First-principles data

According to ωB97X-D3(BJ), gaseous WO2H2⁺ (doublet, cation of: dihydridodioxotungsten) has an O–W–O angle of 104 deg.
At the ωB97X-D3(BJ) level, gaseous WO2Me2⁺ (doublet, cation of: dimethyldioxotungsten) shows an O–W–O angle of 106 deg.